Calculated properties

tetragonal LaNiC (P42/mmc, #131), compare: mixture
functional: LDA against the same mixture relaxed again
ΔE_LDA vs. competing-phase mixture: 33 meV atom⁻¹

orthorhombic InAlO3 (Pnma, #62), compare: mixture
functional: LDA against the same mixture relaxed again
ΔE_LDA vs. competing-phase mixture: 35 meV atom⁻¹

monoclinic BeGa2O4 (P21/m, #11), compare: mixture
functional: LDA against the same mixture relaxed again
ΔE_LDA vs. competing-phase mixture: 72 meV atom⁻¹

monoclinic SrAg6Al4Ge2O12 (C2/m, #12), compare: mixture
functional: LDA against the same mixture relaxed again
ΔE_LDA vs. competing-phase mixture: 23 meV atom⁻¹

cubic La4InS3 (Pm-3m, #221), compare: mixture
functional: LDA against the same mixture relaxed again
ΔE_LDA vs. competing-phase mixture: 125 meV atom⁻¹

rhombohedral Ti3ON (R-3, #148), compare: mixture
functional: LDA against the same mixture relaxed again
ΔE_LDA vs. competing-phase mixture: 14 meV atom⁻¹

trigonal Ti7Ge2N10 (P-3m1, #164), compare: mixture
functional: LDA against the same mixture relaxed again
ΔE_LDA vs. competing-phase mixture: 21 meV atom⁻¹